Calculated properties

compound, system, functional, remark, result
vacuum-separated ZrO2 (101) slab containing 8 cation planes and constructed from the non-centrosymmetric orthorhombic structure (space group Pca2_1), "polar along c, each face carrying 1 H2O per 37 Å² surface cell", r2SCAN+rVV10, not checked against measurements; it may have no barrier to the lower form; only metastable, cation layer 1–2 spacing (numbering from the +P face) 1.540 Å; cation layer 2–3 spacing (numbering from the +P face) 1.922 Å; cation layer 3–4 spacing (numbering from the +P face) 1.812 Å; cation layer 4–5 spacing (numbering from the +P face) 1.864 Å; cation layer 5–6 spacing (numbering from the +P face) 1.828 Å; cation layer 6–7 spacing (numbering from the +P face) 1.953 Å
a free-standing (001) film of 6 cation layers cut from tetragonal (P42/nmc) HfO2, "indexed on a 3.6 × 3.6 × 5.2 Å cell, with 1 NH3 taken up on each face per 25 Å² cell", r2SCAN+rVV10, "not checked against measurements; the film left that phase as it relaxed, and what it became depends on the search", "interlayer spacing between cation layers 1 and 2 (numbered from the surface, averaged over both faces) 2.634 Å; interlayer spacing between cation layers 2 and 3 (numbered from the surface, averaged over both faces) 2.651 Å; interlayer spacing between cation layers 3 and 4 (numbered from the surface, averaged over both faces) 2.650 Å"
a free-standing (111) film of 8 cation layers cut from polar orthorhombic (Pca21) Hf0.5Zr0.5O2, "polar axis c, Hf and Zr in alternate planes, with 4 H2O taken up on each face per 45 Å² cell", r2SCAN+rVV10, not checked against measurements, cation layer 1–2 spacing (numbering from the +P face) 2.975 Å; cation layer 2–3 spacing (numbering from the +P face) 2.968 Å; cation layer 3–4 spacing (numbering from the +P face) 2.966 Å; cation layer 4–5 spacing (numbering from the +P face) 2.967 Å; cation layer 5–6 spacing (numbering from the +P face) 2.968 Å; cation layer 6–7 spacing (numbering from the +P face) 2.967 Å
free-standing (110) film of 3 cation layers cut from zinc blende (F-43m) GaN, "hkl relative to a 4.5 Å × 4.5 Å × 4.5 Å cell, unpassivated", r2SCAN+rVV10, not checked against measurements, "interlayer spacing between cation layers 1 and 2 (numbered from the surface, averaged over both faces) 1.433 Å"